Calculated properties

Task: estimate the r2SCAN+rVV10 result for a P4mm KNbO3(001) ferroelectric capacitor with MoO2-terminated SrMoO3(001) top and bottom electrodes in short circuit (17 cation planes thick, ending in KO, cubic perovskite SrMoO3 strained to fit the film, abrupt single-domain model, planes counted from the interface that the polarization points away from) (remark: not checked against measurements).
Answer: DOS(EF) of cation plane 7 0.00025 per eV per cation, DOS(EF) of cation plane 8 0.021 per eV per cation, DOS(EF) of cation plane 9 0.00067 per eV per cation, DOS(EF) of cation plane 10 0.068 per eV per cation, DOS(EF) of cation plane 11 0.0016 per eV per cation and DOS(EF) of cation plane 12 0.15 per eV per cation

Q: What does ωB97M-V/SMD//B3LYP-D4 with 12 explicit outer waters plus a DLPNO-CCSD(T) correction found without them give for [Ge(OH)6]²⁻(aq) + H4SiO4(aq) ⇌ [Ge(H2SiO4)(OH)4]²⁻(aq) + 2 H2O (ligand, in any protonation state: silicate) (remark: not checked against measurements, and ωB97M-V/SMD's mean absolute error on binding constants is 1.8 log units)?
A: The log_10 K (25 °C) is 5.0.

Q: What does ωB97M-V//ωB97X-D3(BJ) give for dissociative electron ionisation of an isolated NbO(NH2)2 molecule into NbO(NH2)⁺, neutral NH2 and 2 outgoing electrons (remark: not checked against measurements)?
A: The thermochemical onset at 0 K is 11.37 eV.

Task: estimate the PBEsol ΔSCF on r2SCAN+rVV10 geometries result for a C atom (in C4H11O2Si; bonded to 2 H, C and Si) of the adsorbed product of the step O-Si(nPr)(OMe)2* + H2O → O-Si(nPr)(OH)(OMe)* + MeOH (earlier: Si(nPr)(OMe)3 binds at O-H and loses OMe as MeOH) on hydroxylated α-cristobalite SiO2(101) (single silanols, 4.9 OH/nm²) (adsorption density 0.61 nm⁻²) (remark: its lab check passed, but had no case like this; the product may have lower forms).
Answer: C 1s BE (vs. E_vac of the adsorbate-free surface, one-point calibration to experiment) 290.08 eV

Q: What does HSE06 on r2SCAN geometries give for a Ga atom (bonded to 5 O; 3.60 Å from the defect) at interstitial H (charge +1; as a hydroxyl; nearest metals Ga at 2.5 Å, Ga at 2.6 Å, Ga at 2.6 Å, Ga at 3.2 Å and Ga at 3.3 Å) in amorphous Ga2O3 (remark: such values missed their lab check; a learned potential made the glass)?
A: The ⁷¹Ga quadrupolar coupling constant C_Q is 21.0 MHz.

Q: What does hybrid DFT (HSE06) give for V_N near the Si3N4/Si(111) interface (z = 2.9 Å into a-Si3N4 (z = 0 at interface 2), bonding neighbors: 3 Si) (remark: one site in one model)?
A: The net spin moment, q = 0 is 1 Bohr magnetons, the smallest Si-Si interatomic distance across the vacant site (charge state 0) is 2.32 Å and the peak single-atom spin from Hirshfeld population analysis, on Si, in the 0 charge state is 0.43 Bohr magnetons.

Q: What does LAK + Landauer transport give for the MnP-type NiSi 96° (3 -2 5)/(-4 1 -5) asymmetric GB (remark: the same calculation in r2SCAN missed its lab check on pure metals' clean boundaries; a lower structure may exist)?
A: The specific resistance is 2.17 fΩ m², the average probability that an electron coming from the (3 -2 5) grain is reflected is 56.2 %, the average probability that an electron coming from the (-4 1 -5) grain is reflected is 57.0 % and the areal Landauer conductance is 0.2613 ×10¹⁵ S/m².

Q: What does HISS give for ruthenium substituting for gallium in hexagonal gallium nitride (overall spin moment 0 μB when the defect charge is +1, 1 μB when it is 0) (remark: such values missed their lab check)?
A: The vertical emission energy for recombination of a conduction band electron with the defect in charge state +1 is 0.72 eV, the vertical photoionization energy for electron emission from charge state 0 is 2.21 eV, the vertical luminescence energy for valence-band hole capture, initial defect charge 0 is 1.84 eV and the vertical optical ionization energy, hole to the valence band, initial charge state +1 is 3.34 eV.

Q: What does optB88-vdW//r2SCAN+rVV10 give for the reaction O-H* + Ru(EtCp)(dmpd) → O-Ru(dmpd)* + EtCpH (Ru(EtCp)(dmpd) = (2,4-dimethylpentadienyl)(ethylcyclopentadienyl)ruthenium) on amorphous Ta2O5 with 4.7 OH per nm² (1.27 nm² cell) (remark: not checked against measurements; one patch of a glass that a learned potential made; the slab has a lower form)?
A: The reaction energy from the separated reactants to the adsorbed products is -1.04 eV, the ΔE, separated reactants → separated products is 1.11 eV and the product desorption energy is 2.15 eV.

Q: What does PBEsol on r2SCAN+rVV10 geometries give for a substrate-free Hf0.5Zr0.5O2 film 6 cation layers thick, cut parallel to the (001) plane of the tetragonal P42/nmc crystal (indices based on a 3.6 × 3.6 × 5.2 Å unit cell, alternating Hf/Zr layers, 2 extra O (peroxo) per 26 Å² on each side) (remark: not checked against measurements)?
A: The surface energy (mean of both faces, relative to the crystal and free O2 at 0 K) is 1.7 J m-2, the E − E_ref (ref.: bulk monoclinic P21/c with isolated O2 at 0 K) is 553.3 meV per cation, the E_rel of the parent crystal (reference: bulk monoclinic P21/c) is 106.7 meV per cation, the peroxide formation energy per added O, referenced to the clean slab and O2 (negative = exothermic) is 0.224 eV and the absolute value of the vacuum-level discontinuity across the film is 0.00 eV.

Q: What does HSE06 on r2SCAN+rVV10 geometries give for Sc-doped rocksalt AlN with 33.3% of the cation sites substituted (stress-free, Al32Sc16N48 SQS supercell, one configuration) (remark: the same calculation in r2SCAN+rVV10 missed its lab check)?
A: The E − Ewz is 49.7 meV per formula unit.

Q: What does DFT (r2SCAN) give for Hf0.5Zr0.5O2:Al (Pca2₁, 6.25% cation-site substitution, 1.56% of O sites vacant for charge balance) (in-plane lattice fixed to the polar phase's (111) plane at -1% biaxial strain, most stable orientation of this phase, one Hf15Zr15Al2O63 special quasirandom structure) (remark: not checked against measurements)?
A: The energy difference from the polar Pca2_1 film, E − E_film(Pca2_1) is 0.0 meV per formula unit.

Task: estimate the B2GP-PLYP-D3(BJ)//ωB97X-D3(BJ) result for the gas-phase dissociative ionization e⁻ + Mg(NMe2) → Mg + NMe2⁺ + 2 e⁻ (remark: not checked against measurements; a ground state's spin is unsure; the ion is taken intact, though it has a lower isomer).
Answer: thermochemical onset at 0 K 10.12 eV

Q: What does DFT (PBEsol) give for randomly placed interstitial O atoms in RuSi (space group Pm-3m) (2.8 per 100 lattice sites)?
A: The electronic density of states at the Fermi energy, N(EF) is 0.19 states/(eV atom).

Q: What does B2GP-PLYP-D3(BJ)//ωB97X-D3(BJ) give for the GeCl + I⁺ + 2e⁻ channel in the electron ionization of gas-phase GeClI (remark: not checked against measurements)?
A: The thermochemical onset at 0 K is 13.06 eV.

Task: estimate the DFT (r2SCAN) result for In-doped 3C-SiC (F-43m, 7.6×10²⁰ cm⁻³, 1.56% of C sites substituted) (neutral dopants in a periodic supercell, undoped r2SCAN lattice parameters, without SOC) (remark: not checked against measurements; one dopant per cell can't show mixed charge states).
Answer: number of free carriers per dopant atom in the host bands 0.00

Q: What does rev-vdW-DF2 give for the elementary step NH* → H* + N* on C/Rh(111) (C precoverage 4.0 nm⁻²) (in-plane cell area 1.01 nm²)?
A: The transition-state N–H bond length for the bond being broken is 1.51 Å, the absolute value of the transition-state imaginary frequency, frozen slab is 1068 cm⁻¹, the net Bader charge of the adsorbate at the transition state is -0.51 e and the ZPE(TS) − ZPE(reactant state) is -0.16 eV.

Task: estimate the HSE06 on r2SCAN+rVV10 geometries result for wurtzite AlN with 33.3% Y on the cation sublattice (stress-free, Al32Y16N48 SQS supercell, one configuration) (remark: this method missed its lab check).
Answer: calculated bandgap energy (counting any defect levels) 3.9 eV

Q: What does r2SCAN + Boltzmann transport with a constant mean free path give for TiCuGe (space group Pnma) (r2SCAN structure, axes b < a < c) (remark: this method missed its lab check)?
A: The single-band carrier concentration at 295 K from the absolute value of the mean RH is 2.81 ×10²² cm⁻³ and the 295 K Hall mobility per nm of MFP is 1.14 cm²/(V s).

Q: What does optB86b-vdW on r2SCAN geometries give for aluminum vacancy (V_Al) diffusion in TiAl3 (titanium trialuminide) (space group I4/mmm, no. 139) (diffusion of a constituent element) (remark: not checked against measurements; an upper bound; activation energies built on it missed their lab check)?
A: The migration energy in the (001) plane is 0.70 eV and the Em (3D), upper bound is 1.10 eV.

Q: What does CCSD(T)//PBE0-D3(BJ) give for the gas-phase reaction AlCl2(OEt) → AlCl2 + OEt (remark: not checked against measurements)?
A: The bond dissociation enthalpy at 298 K is 479.2 kJ mol⁻¹.

Q: What does rev-vdW-DF2 give for the band of the antisymmetric C-H stretch of CH3 bonded to Si (2 modes per cell) at the reacting site before the step Cl* + SiMe3* → SiMe3Cl (earlier: SiMe3Cl dissociates at its bond to Cl) on Ru(0001) with no preadsorbed species (in-plane cell area of 1.0 nm²) (remark: such values missed their lab check in r2SCAN+rVV10)?
A: The harmonic vibrational frequency (intensity-weighted average) is 3002 cm⁻¹.

Q: What does scalar-relativistic MP2 give for an isolated neutral Si–Au atom pair (lowest-energy state found, zero impact parameter, as a function of c.m. collision energy) (remark: not checked against measurements)?
A: The distance of closest approach at 1 eV is 1.707 Å, the distance of closest approach at 3 eV is 1.640 Å, the distance of closest approach at 10 eV is 1.494 Å, the distance of closest approach at 30 eV is 1.298 Å, the distance of closest approach at 100 eV is 1.050 Å and the distance of closest approach at 300 eV is 0.819 Å.

Q: What does r2SCAN ΔSCF on r2SCAN+rVV10 geometries give for a surface Co atom (bonded to 9 Co, and to 2 C and O of the adsorbate; 0.1 Å above the adsorbate-free surface's top heavy atom) beside intact adsorbed acetylacetone (enol) on bare (0001)-oriented cobalt surface (adsorption density 1.19 nm⁻²) (remark: its lab check passed, but had no case like this; its calibration, in a metal, may not carry over; about the mean of a spin-split line)?
A: The Co 2p3/2 core-level binding energy (CLBE, Fermi-level reference, aligned to one measured peak) is 778.36 eV.